Calculated properties

Formula & Space group & Method & Remark & E$_{f}$ [eV atom⁻¹] \\
\hline
TaMoS3Te & P3m1 & r²SCAN+rVV10 & doubtful: it includes the strain energy of another functional's geometry & -0.85 \\